## Mn2FeO3 in P-3m1
r²SCAN results
density of states within about 0.4 eV of the Fermi level: 0.303 states/eV per atom
largest spin moment on one atom: 4.166 μB